Calculated properties

* Ti₂Al₂Hf₂C₅ (R-3m), neutral vacancy on the Ti sublattice, vs. pure elements, 33 atoms/cell: SevenNet-0 (machine-learned potential) defect formation energy 4.8 eV
* RbCrSnSe₄ (Pm), neutral vacancy on the Se sublattice (site 1 of 4), vs. pure elements, 28 atoms/cell: r2SCAN+rVV10 (remark: doubtful: the cells may differ in a second way, such as a distortion that only some of them made, so their differences needn't come from the stated change) defect formation energy 1.8 eV